Calculated properties

| Crystal | Case | Functional | Remark | Core-level Sn 3d binding-energy shift (relative to the perfect crystal) [eV] |
|---|---|---|---|---|
| alpha-SnO | complex formed by tin-site sodium and an oxygen-site vacancy (NaSn–VO), charge +1, atom: Sn with 3 O at 2.13 to 2.14 Å, 2.4 Å from the defect | HSE06 ΔSCF on r2SCAN geometries | such values missed their lab check, which had only other elements | 0.21 |